Task: estimate the rev-vdW-DF2 result for CH2* on Rh(211).
Answer: shortest bond from adsorbate C to surface Rh 2.01 Å and C-H bond length within the adsorbate 1.10 Å